Ga$_2$AlAs$_3$(100) slab (Imm2, #44), 4.1 Å thin film / DFT (PBE) / electron affinity (EA): 3.64 eV
MoSSe (Pm, #6), nanosheet, 2 layers thick / PBE+rVV10L (remark: doubtful) / electron affinity (EA): 4.34 eV